| crystal | space group | case | theory | remark | result |
|---|---|---|---|---|---|
| pristine W(100) | - | one impact of a neutral 25 eV He atom, incident along the normal, on a line that passes 1.87 Å from W at the top and 0.60 Å from W 1.5 Å below the top, slab at 0 K, at the moment of the greatest force on the projectile | r²SCAN+rVV10 on r²SCAN geometries | not checked against measurements; one trajectory, not a mean | potential energy (relative to the slab at rest and the projectile far away) 17.50 eV |
| reaction (MeCp)* + O* → cyclo[C(CH2)CHCHCHCH]* + OH* on Rh(111) | - | - | optB88-vdW//rev-vdW-DF2 | not checked against measurements | reaction energy (each species adsorbed separately) -0.09 eV |
| Ru-doped Mo(110) (one substitutional dopant, site 2.1 Å below the surface) | - | - | rev-vdW-DF2 | this method missed its lab check on pure metals | substitution energy (Ru taken from solid Ru, Mo returned to solid Mo) 0.65 eV; segregation energy (from the like site 4.4 Å deep, negative if this site is favored) 0.03 eV |
| monoclinic HfO2 | P21/c | As on O's site, on the O site with 3 Hf neighbours at a mean 2.08 Å, net spin 0 μB at charge +5 and 1 μB at charge +4, in a metastable form at charge +4 | HISS | it has rearranged away from the named sites; one charge is never the lowest (negative U); the host also self-traps holes; such values missed their lab check | emission width at 0 K (hole capture at charge +4) 0.51 eV |
| surface reaction CH$_{3}$CHCH$_{2}$_ads → CH$_{3}$CHCH_ads + H_ads on single-crystal Ru(10$\bar{1}$5) | - | - | RPBE//rev-vdW-DF2 | not checked against measurements | reaction energy (each species adsorbed separately) 0.34 eV |
| low-density amorphous structure of InGaZnO$_{4}$ at 5.53 grams per cubic centimetre | - | Zn atom (with a share of the trapped electrons; neighbours O at 1.92, 1.97 and 2.01 Å; nearest metal In at 2.70 Å; 4.62 Å from the defect) at interstitial H (charge -1; as a hydroxyl; nearest metals In at 2.5 Å, In at 2.7 Å, Ga at 2.9 Å, In at 3.0 Å and Ga at 3.0 Å) | DFT (r2SCAN) | such values missed their lab check; a learned potential made the glass; it may ionize in a larger cell; metals trap two of the electrons, and in HSE06 such forms are almost never as stable as charge +1 | quadrupole coupling C_Q of ⁶⁷Zn 19.3 MHz; field-gradient asymmetry η 0.42 |
| zinc-blende ZnS | F$\bar{4}$3m | copper-on-zinc substitution, in its lowest form at each charge | DFT (r2SCAN) | not checked against measurements | relaxation volume (charge 0) -3.6 Å³; slope of the formation energy with tensile biaxial strain in the (001) plane (charge 0, minimum over orientations) -31 meV/%; slope of the formation energy with tensile biaxial strain in the (001) plane (charge 0, maximum over orientations) 37 meV/%; slope of the formation energy with tensile strain under uniaxial stress along [110] (charge 0, minimum over orientations) -16 meV/%; slope of the formation energy with tensile strain under uniaxial stress along [110] (charge 0, maximum over orientations) 19 meV/% |
| antipolar orthorhombic (Pbca) ZrO$_{2}$ doped with 18.8 cat.% Bi, charge-compensated by oxygen vacancies on 4.69% of the O sites | - | stress-free, one quasi-random Zr26Bi6O61 cell | HSE06 on r²SCAN+rVV10 geometries | not checked against measurements; a more distorted form of the stress-free polar phase is lower | highest filled level relative to the polar Pca21 phase's (aligned at the anions) 0.17 eV; lowest empty level relative to the polar Pca21 phase's (aligned at the anions) -0.07 eV |
| 2H-aluminium nitride | - | zinc-on-aluminum substitution complexed with a missing nitrogen atom, in its lowest form at each charge | DFT (r2SCAN) | not checked against measurements | lowest principal value of the elastic dipole (positive if it expands the crystal) (charge +1, Fermi level at the valence band top) 3.0 eV; middle principal value of the elastic dipole (positive if it expands the crystal) (charge +1, Fermi level at the valence band top) 4.3 eV; highest principal value of the elastic dipole (positive if it expands the crystal) (charge +1, Fermi level at the valence band top) 13.0 eV |
| gaseous SnCl3(OPh) | - | name: trichloro(phenoxo)tin | binary-encounter-Bethe (BEB) theory on Hartree-Fock orbitals with an ωB97M-V threshold | not checked against measurements | total electron-impact ionization cross section at 70 eV 24.7 Å²; total electron-impact ionization cross section at 100 eV 24.1 Å²; total electron-impact ionization cross section at 200 eV 19.1 Å²; total electron-impact ionization cross section at 500 eV 11.2 Å²; total electron-impact ionization cross section at 1000 eV 6.76 Å² |
| the reaction CH3N* → CH3* + N* on Si-terminated ZrSi2(021) (axes c < a < b) | - | - | harmonic transition-state theory on optB88-vdW//rev-vdW-DF2 | the same calculation in rev-vdW-DF2 missed its lab check on barriers | log10 of the forward rate constant in s⁻¹ (200 °C) -7.8; log10 of the forward rate constant in s⁻¹ (300 °C) -4.0; log10 of the forward rate constant in s⁻¹ (400 °C) -1.4; log10 of the backward rate constant in s⁻¹ (300 °C, per site at unit coverages) -10.1 |
| hydrogenated amorphous silicon carbonitride (a-SiCN:H, 21 at.% H, Si$_{46}$N$_{32}$C$_{26}$H$_{28}$ cell) | - | one N2 molecule, at one cell's bottleneck, in a ring of 11 Si, 5 C and 6 N atoms, centred 1.77 Å from the nearest atom of the undisturbed glass, closest contact N to H 2.08 Å | transition-state theory on r²SCAN+rVV10 | not checked against measurements; the glass is a bond-switching model; for the intact gas, which may also react with the glass; the top is approximate, as no saddle converged; uncertain by an order of magnitude or more; a real film may be far more permeable | log10 of the permeability in mol/(m s Pa) (that cell's, dilute gas, 25 °C) -26.3; log10 of the permeability in mol/(m s Pa) (that cell's, dilute gas, 200 °C) -22.0; log10 of the permeability in mol/(m s Pa) (that cell's, dilute gas, 400 °C) -19.8 |
| MgO | Fm-3m | Li on Mg's site next to a vacancy of Mg, in its lowest form at each charge | hybrid DFT (HSE06) | the supercell may bias an open shell's anisotropy; not checked against measurements | transition level above the valence band top at a hydrostatic volume change of -1.5% (0/-1) 1.219 eV; transition level above the valence band top at a hydrostatic volume change of +1.5% (0/-1) 1.286 eV; transition level above the valence band top at -2% biaxial strain in the (001) plane in the most favourable orientation (0/-1) 1.267 eV; transition level above the valence band top at -1% strain under uniaxial stress along [110] in the most favourable orientation (0/-1) 1.266 eV; transition level above the valence band top at +1% strain under uniaxial stress along [110] in the most favourable orientation (0/-1) 1.225 eV |
| single Sr atom on suspended graphene with a one-ring pore (six C atoms removed) and O substituted at its 6 rim sites | - | where it lands, in a periodic sheet of 66 atoms | r²SCAN+rVV10 | - | work function (on the atom's side) 3.11 eV |
| oxygen vacancy with 2 incorporated hydrogen atoms near the interface of amorphous HfO$_{2}$ on amorphous InGaZnO$_{4}$ | - | 6.3 Å into the amorphous InGaZnO4 from interface 1 | hybrid DFT (HSE06) | one site in one model; a nearby site is lower; a lower state of another sort isn't counted; a lower structure may be missing; the passivant doesn't stay bonded at the defect; includes a wider rearrangement of the stack; not checked against measurements | binding energy (positive if bound) relative to 2 separate atoms of interstitial H 5.8 Å into the amorphous InGaZnO4 (Fermi level at the VBM of amorphous InGaZnO4) -0.75 eV; binding energy (positive if bound) relative to 2 separate atoms of interstitial H 5.8 Å into the amorphous InGaZnO4 (Fermi level at mid-gap of amorphous InGaZnO4) -0.75 eV |
| Yb-doped layered hexagonal GaN (33.3% of cation sites, layers held flat) | - | stress-free, one quasi-random Ga32Yb16N48 cell | r²SCAN+rVV10 | - | volume per cation site 25.20 Å³; c/a ratio 1.340 |
| solution-phase equilibrium [TeO(HO$_{2}$)(OH)$_{4}$]⁻ ⇄ [TeO$_{2}$(HO$_{2}$)(OH)$_{3}$]²⁻ + H⁺ (solvent: water) | - | ligand, in any protonation state: peroxide | LC-ωPBE-D3(BJ)/SMD//B3LYP-D4 with no outer waters and a literature proton hydration energy | the same calculation in ωB97M-V/SMD missed its lab check; the method's mean absolute error on like measurements is 4.1 log units | pKa at 25 °C 13.7 |
| isolated system of one neutral molybdenum atom and one neutral rhodium atom | - | lowest electronic state found, relative to the separate atoms | scalar-relativistic CCSD(T) | not checked against measurements | interaction energy (0.45 Å apart) 3745.9 eV; interaction energy (0.5 Å apart) 2726.4 eV; interaction energy (0.6 Å apart) 1552.7 eV; interaction energy (0.7 Å apart) 918.6 eV; interaction energy (0.8 Å apart) 536.2 eV; interaction energy (0.9 Å apart) 312.6 eV |
| Ga$_{2}$O$_{3}$ (amorphous) | - | nearest metal to an H on metal at an O vacancy holding one H (charge -1; with two electrons trapped on metals) | HSE06 ΔSCF on r²SCAN geometries | not checked against measurements; a learned potential made the glass; without the cell's charged background, about 0.2 eV higher per unit of positive charge; some sites include a lasting rearrangement of the glass; most sites are probably less stable than at charge +1 | core-level Ga 2p binding-energy shift (relative to its element's mean in the defect-free film, mean over 10 sites where that is Ga) -0.10 eV; core-level Ga 2p binding-energy shift (relative to its element's mean in the defect-free film, lowest of 10 sites where that is Ga) -0.57 eV; core-level Ga 2p binding-energy shift (relative to its element's mean in the defect-free film, highest of 10 sites where that is Ga) 0.43 eV; core-level Ga 2p binding-energy shift (relative to its element's mean in the defect-free film, mean over the 3 sites where it's bonded to 3 O and 1 H) -0.11 eV; core-level Ga 2p binding-energy shift (relative to its element's mean in the defect-free film, mean over the 7 sites where it's bonded to 4 O and 1 H) -0.10 eV |
| α-SiO$_{2}$(0001) (quartz) with 9.7 geminal Si–OH groups per nm² | - | N atom (in C12H31N4W; bonded to C and W; N-C 1.43 Å, N-W 1.76 Å) of reacted W(NtBu)2(NMe2)2 (turned into C12H31N4W (with H from the slab, on O)), coverage 0.70 per nm² | HSE06 ΔSCF on r²SCAN+rVV10 geometries | its lab check passed, but had no case like this; other products may be lower | core-level N 1s binding energy (from the vacuum level of the adsorbate-free surface, calibrated to one measured line) 402.15 eV |
| amorphous 1:3:2 indium-gallium-zinc oxide | - | Ga atom (bonded to 5 O at 1.85 to 2.11 Å), defect-free, quenched sample 3 | r²SCAN with semicore states | such values missed their lab check; a learned potential made the glass; the sign means little, as η is near 1 | quadrupole coupling C_Q of ⁷¹Ga -15.4 MHz |
| Cd (single atom) / free-standing pristine hexagonal SiO$_{2}$ bilayer | - | where it lands | r²SCAN+rVV10 | this method missed its lab check | distance from the sheet's mid-plane 4.77 Å |
| amorphous 2:1:2 indium-gallium-zinc oxide | - | In atom (with a share of the trapped electrons; neighbours O at 2.14, 2.15, 2.20 and 2.34 Å; nearest metal Ga at 2.69 Å; 1.87 Å from the defect) at an O vacancy holding one H (charge -1; as H on metal; the missing O was bonded to 1 In, 1 Ga and 2 Zn; nearest metals Ga at 1.5 Å, In at 1.9 Å, Zn at 2.2 Å, In at 3.0 Å and In at 3.6 Å) | DFT (r2SCAN) | not checked against measurements; a learned potential made the glass; metals trap two of the electrons, and in HSE06 such forms are almost never as stable as charge +1; without the cell's charged background, about 0.2 eV higher per unit of positive charge; with the core hole its sign may differ | initial-state In 1s binding-energy shift (relative to its element's mean in the defect-free film) 0.26 eV; initial-state In 1s binding-energy shift (relative to the same atom without the defect) 0.29 eV |
| β-Si3N4 | P63/m | Na on Si's site | hybrid DFT (HSE06) | - | zero phonon line (electron capture at charge -2) 3.46 eV; relaxation energy (electron capture at charge -2) 1.22 eV; emission peak if radiative (electron capture at charge -2) 2.25 eV; emission width at 300 K (electron capture at charge -2) 0.78 eV |
| amorphous Al2O3 with 7.2 OH per nm² | - | MoCl5 adsorbed on a full inhibitor layer of dichlorodimethylsilane (bound by SiMe2Cl2 + H* → SiC2H6Cl* + HCl; 3.6 per nm²), less one molecule per cell,, 1.11 nm² cell, gas at 10 Pa | transition-state theory on HSE06-D3(BJ)//r²SCAN+rVV10 | not checked against measurements; one patch of a glass that a learned potential made; the slab has a lower form; with estimated vibrations | log10 of the equilibrium fractional coverage by the intact molecule, ignoring reactions (400 °C) -7.1 |
| rutile tin(IV) oxide | - | vanadium-on-tin substitution, charge +1, no free-carrier scattering, 1e20 defects/cm³, averaged over directions | HSE06 (partly with r²SCAN force constants) + T-matrix and Boltzmann transport | the same calculation in r2SCAN missed its lab check on dopants that give free carriers; the defect's scattering is probably a little low; the change in the bonds probably reaches beyond the atoms calculated; rough, as an atom is too loosely held to be harmonic | lattice thermal conductivity at 300 K (free paths limited by boundaries to 20 nm) 10.4 W/(m K); lattice thermal conductivity at 300 K (free paths limited by boundaries to 100 nm) 18.6 W/(m K); lattice thermal conductivity at 300 K (free paths limited by boundaries to 1000 nm) 28.7 W/(m K) |
| O atom loss from gaseous ReOCl$_{2}$ to form ReCl$_{2}$ | - | - | B2GP-PLYP-D3(BJ)//ωB97X-D3(BJ) | not checked against measurements | bond dissociation energy at 0 K 6.82 eV |
| dissociative electron attachment to gas-phase CoBr(CO) yielding Br⁻ and Co(CO) | - | - | CCSD(T)//ωB97X-D3(BJ) | not checked against measurements | thermochemical threshold energy at 0 K 0.81 eV |
| gas-phase reaction BEt → B + Et | - | - | ωB97M-V//PBE0-D3(BJ) | not checked against measurements | bond dissociation enthalpy at 298 K 376.2 kJ/mol; Gibbs energy of reaction at 298 K and 1 bar 335 kJ/mol; Gibbs energy of reaction at 500 K and 1 bar 307 kJ/mol; Gibbs energy of reaction at 700 K and 1 bar 279 kJ/mol |
| Cu$_{2}$O(100) with 5.6 bridging OH/nm² (model of native copper oxide) | - | reaction WCl5 → WCl4* + Cl* (with one of the surface's O pulled off it and onto the W, so that the unit has no bond to the surface), 1.43 nm² cell, gas at 10 Pa | transition-state theory on HSE06-D3(BJ)//r²SCAN+rVV10 | r2SCAN+rVV10 missed its lab check on sticking probabilities; a lower path may exist; a lower, reacted state exists; an electron probably moves on adsorption; includes a rearrangement of the surface; its electronic state is in doubt | log10 of the rate constant of the reaction from the adsorbed state in s⁻¹ (250 °C) 9.4 |
| bilayer of WSSe (Se-W-S from the bottom) on WSe2 sliding from AbA BcB to AbA CaC stacking | - | sites lettered from the bottom, anions in capitals, strained to a common lattice | HSE06-D3(BJ) on r²SCAN+rVV10 geometries | not checked against measurements | change in the electrostatic potential step (vacuum above minus below) 76.7 mV; switchable 2D polarization (half the magnitude of the change in the vertical dipole per area) 0.340 pC/m |
| diamond cubic elemental silicon | Fd$\bar{3}$m | substitutional palladium impurity, in its lowest form at each charge | DD-r²SCAN | the spin is unsure | relaxation volume (charge -1, Fermi level at the valence band top) -2.0 Å³; relaxation volume (charge -1, Fermi level at the conduction band bottom) 0.8 Å³; slope of the formation energy with tensile biaxial strain in the (001) plane (charge -1, Fermi level at the valence band top, minimum over orientations) -108 meV/%; slope of the formation energy with tensile biaxial strain in the (001) plane (charge -1, Fermi level at the valence band top, maximum over orientations) 77 meV/%; slope of the formation energy with tensile strain under uniaxial stress along [110] (charge -1, Fermi level at the valence band top, minimum over orientations) -101 meV/%; slope of the formation energy with tensile strain under uniaxial stress along [110] (charge -1, Fermi level at the valence band top, maximum over orientations) 36 meV/% |